According to DD-RSH-CAM, tantalum at an interstitial site (Ta_{i}) in cubic ordered Ga0.25Al0.75P (P-43m) (alloy with ordered site occupancies) (remark: a lower state may be missing; this method missed its lab check on levels) has a ZPL (e⁻ capture at q = +2) of 1.25 eV, a relaxation energy for electron capture in charge state +2 of 0.17 eV, a ⟨ħω⟩ (e⁻ capture, initial q = +2) of 35 meV, a lower bound on the Huang–Rhys factor S for electron capture in charge state +2 of 4.9, a classical ΔE_b for nonradiative electron capture at charge +2 of 1.69 eV and an emission peak energy for radiative electron capture in charge state +2 of 1.08 eV.